{"compound": "CoNi2Si6", "space_group": "Immm", "method": "PBE", "electronic DOS in a window of about ±0.2 eV centered on the Fermi energy [states/eV per atom]": 0.142}
{"compound": "BaPd2PAs", "space_group": "P4mm", "system": "applied [001]–[100] shear of +1.5%", "method": "revPBE", "electronic DOS in a window of about ±0.2 eV centered on the Fermi energy [states/eV per atom]": 0.366}
{"compound": "Nb4N2O", "space_group": "P-6m2", "method": "PBEsol", "electronic DOS in a window of about ±0.2 eV centered on the Fermi energy [states/eV per atom]": 0.554}
{"compound": "Mo2CoNi", "space_group": "Pmmm", "method": "PW91", "electronic DOS in a window of about ±0.2 eV centered on the Fermi energy [states/eV per atom]": 0.758}
{"compound": "K2TeBrF6", "space_group": "Fm-3m", "system": "at a pressure of 4 GPa", "method": "r²SCAN", "electronic DOS in a window of about ±0.2 eV centered on the Fermi energy [states/eV per atom]": 0.315}
{"compound": "NiCo2Sn2", "space_group": "P3m1", "method": "LDA", "electronic DOS in a window of about ±0.2 eV centered on the Fermi energy [states/eV per atom]": 0.921}
{"compound": "TaWAs2", "space_group": "Pmm2", "system": "-1% uniaxial strain along [001]", "method": "r²SCAN", "electronic DOS in a window of about ±0.2 eV centered on the Fermi energy [states/eV per atom]": 0.372, "mean Fermi velocity ⟨v_F⟩ [10⁵ m/s]": 4.710}
{"compound": "CoHgPb4", "space_group": "I422", "method": "revTPSS", "electronic DOS in a window of about ±0.2 eV centered on the Fermi energy [states/eV per atom]": 0.711, "spin polarization P close to the Fermi level [%]": -40.89, "largest single-site spin moment (m_max) [μB]": 1.497}
{"compound": "W2CrAlN2", "space_group": "P4mm", "method": "PBEsol", "electronic DOS in a window of about ±0.2 eV centered on the Fermi energy [states/eV per atom]": 0.594}
{"compound": "ordered W0.5Mo0.5", "space_group": "Pmmm", "system": "-3% biaxial strain parallel to (100)", "method": "PW91", "electronic DOS in a window of about ±0.2 eV centered on the Fermi energy [states/eV per atom]": 0.572}
{"compound": "ordered Hf0.5Ti0.5Si", "space_group": "Pmc21", "system": "+1.2% uniaxial strain parallel to [100]", "method": "optB88-vdW", "electronic DOS in a window of about ±0.2 eV centered on the Fermi energy [states/eV per atom]": 0.267}
{"compound": "LiCdH2", "space_group": "P4/mmm", "method": "vdW-DF", "electronic DOS in a window of about ±0.2 eV centered on the Fermi energy [states/eV per atom]": 0.186, "mean Fermi velocity ⟨v_F⟩ [10⁵ m/s]": 8.473}
{"compound": "Ac2ZnSn", "space_group": "Fm-3m", "system": "+1% biaxial strain parallel to (001)", "method": "r²SCAN", "electronic DOS in a window of about ±0.2 eV centered on the Fermi energy [states/eV per atom]": 0.794, "mean Fermi velocity ⟨v_F⟩ [10⁵ m/s]": 3.980, "total energy per atom referenced to zero strain [meV/atom]": 1.115, "average in-plane stress (σ_xx + σ_yy)/2 (tensile > 0) [GPa]": 0.533}
{"compound": "alpha-zirconium monosilicide", "system": "(001)-plane biaxial strain: +3%, cell clamped out of plane", "method": "PBEsol", "electronic DOS in a window of about ±0.2 eV centered on the Fermi energy [states/eV per atom]": 0.269, "total energy per atom referenced to zero strain [meV/atom]": 32.58, "average in-plane stress (σ_xx + σ_yy)/2 (tensile > 0) [GPa]": 9.364}
{"compound": "Hf4CN3", "space_group": "I4/mmm", "method": "LDA", "electronic DOS in a window of about ±0.2 eV centered on the Fermi energy [states/eV per atom]": 0.257}
{"compound": "WC-type tantalum nitride", "method": "PBEsol", "electronic DOS in a window of about ±0.2 eV centered on the Fermi energy [states/eV per atom]": 0.036, "Hill-averaged shear modulus G_H [GPa]": 255.9, "Hill Young's modulus E_H [GPa]": 622.2, "c11 [GPa]": 673.2, "c12 [GPa]": 219.1, "c13 [GPa]": 162.1, "measured": "TaN (ε, P-62m): Young's modulus = 575.65 GPa (293 K)"}
{"compound": "KSrWNbO6", "space_group": "F-43m", "system": "constrained to the KCaWNbO6 lattice", "method": "PBE", "electronic DOS in a window of about ±0.2 eV centered on the Fermi energy [states/eV per atom]": 0.239}
{"compound": "B2 TiPt", "method": "AM05", "electronic DOS in a window of about ±0.2 eV centered on the Fermi energy [states/eV per atom]": 1.405, "mean Fermi velocity ⟨v_F⟩ [10⁵ m/s]": 3.966}
{"compound": "Ag3In3SnSb", "space_group": "Pmm2", "system": "+2.4% uniaxial strain parallel to [010]", "method": "vdW-DF-cx", "electronic DOS in a window of about ±0.2 eV centered on the Fermi energy [states/eV per atom]": 0.374}
{"compound": "IrIn", "space_group": "Pm-3m", "method": "PBE", "electronic DOS in a window of about ±0.2 eV centered on the Fermi energy [states/eV per atom]": 0.611, "mean Fermi velocity ⟨v_F⟩ [10⁵ m/s]": 3.123}
{"compound": "CoCuIn2", "space_group": "P-6m2", "system": "at a pressure of 12 GPa", "method": "PW91", "electronic DOS in a window of about ±0.2 eV centered on the Fermi energy [states/eV per atom]": 0.634}
{"compound": "MoReSe4", "system": "two-dimensional structure, +3% equibiaxial in-plane strain", "method": "WC", "electronic DOS in a window of about ±0.2 eV centered on the Fermi energy [states/eV per atom]": 0.551}
{"compound": "ZrTi3Si3Ge", "space_group": "Pm", "system": "-2.4% biaxial strain parallel to (001)", "method": "PBEsol", "electronic DOS in a window of about ±0.2 eV centered on the Fermi energy [states/eV per atom]": 0.312, "total energy per atom referenced to zero strain [meV/atom]": 15.84, "average in-plane stress (σ_xx + σ_yy)/2 (tensile > 0) [GPa]": -6.816}
{"compound": "HfZrIrP", "space_group": "Pm", "system": "constrained to the HfZrCoP lattice", "method": "LDA", "electronic DOS in a window of about ±0.2 eV centered on the Fermi energy [states/eV per atom]": 0.636}
{"compound": "Ti2TaNbN4", "space_group": "Pmm2", "system": "constrained to the Zr2TaNbN4 lattice", "method": "PBEsol", "electronic DOS in a window of about ±0.2 eV centered on the Fermi energy [states/eV per atom]": 0.453}
{"compound": "Zr6AlSb", "space_group": "C2/m", "method": "PBEsol", "electronic DOS in a window of about ±0.2 eV centered on the Fermi energy [states/eV per atom]": 1.087}
{"compound": "romarchite (tin monoxide)", "method": "LDA", "electronic DOS in a window of about ±0.2 eV centered on the Fermi energy [states/eV per atom]": 0.059}
{"compound": "La2PtAu", "space_group": "Amm2", "system": "+2.4% shear strain between [010] and [100]", "method": "AM05", "electronic DOS in a window of about ±0.2 eV centered on the Fermi energy [states/eV per atom]": 0.807, "total energy per atom referenced to zero strain [meV/atom]": 1.842, "σ_shear [GPa]": 0.986}
{"compound": "Co3Cu3Sn2", "space_group": "Amm2", "method": "RPBE", "electronic DOS in a window of about ±0.2 eV centered on the Fermi energy [states/eV per atom]": 0.965, "spin polarization P close to the Fermi level [%]": -46.73, "largest single-site spin moment (m_max) [μB]": 1.099}
{"compound": "HfTaTiO6", "space_group": "Imm2", "method": "r2SCAN+rVV10", "remark": "doubtful: the run may have ended in a false, metastable or unconverged electronic or spin state", "electronic DOS in a window of about ±0.2 eV centered on the Fermi energy [states/eV per atom]": 0.507}
{"compound": "ScAu2", "space_group": "P6/mmm", "system": "at 3 GPa", "method": "WC", "electronic DOS in a window of about ±0.2 eV centered on the Fermi energy [states/eV per atom]": 0.792, "mean Fermi velocity ⟨v_F⟩ [10⁵ m/s]": 4.294}
{"compound": "TaSnSe4", "space_group": "P-3m1", "system": "-1.5% biaxial strain parallel to (0001)", "method": "PBE+D3(BJ)", "electronic DOS in a window of about ±0.2 eV centered on the Fermi energy [states/eV per atom]": 0.315, "total energy per atom referenced to zero strain [meV/atom]": 5.054, "average in-plane stress (σ_xx + σ_yy)/2 (tensile > 0) [GPa]": -2.327}